First-principles data

Crystal  Space group  Case  Functional  Result  experiment
Nb3CN2  I4/mmm  -  DFT (LDA)  volume 10.5 Å³ per atom  -
ordered Cd0.5Zn0.5S0.25Se0.75  P3m1  -  DFT (LDA)  calculated band gap 0.57 eV  -
cadmium mercury telluride Cd6HgTe7  R3m  -  vdW-DF-cx  calculated smallest direct gap 0.377 eV  -
Sr2Ca4P3At3  C2/m  -  DFT-PBEsol  static dielectric constant 12.9  -
zircon-type LuVO4  -  -  r²SCAN+rVV10  formation energy -3.29 eV per atom  -
SrMgCuZn  R3m  -  DFT (r2SCAN)  resistivity from phonons at 300 K (in the basal plane) 10.94 μΩ cm; resistivity from phonons at 300 K (along c) 25.44 μΩ cm; electron-phonon coupling constant λ 0.361; electrons' mean free path at 300 K 10.29 nm  -
InGaO3  Cmc21  +1.5% uniaxial strain along [100], other dimensions held  HSE06+D3(BJ)  calculated smallest direct gap 3.424 eV; energy relative to the unstrained cell 2.304 meV/atom; uniaxial stress, positive in tension 3.977 GPa  unstrained InGaO3 (β-Ga2O3 type, C2/m): band gap = 3.3 eV (approximate)
CsLaLuF7  Amm2  -  DFT (r2SCAN)  lowest optical phonon at the zone centre (negative if imaginary) 37.30 cm⁻¹; mean electronic relative permittivity 2.225; long-wavelength refractive index (mean over directions) 1.492  -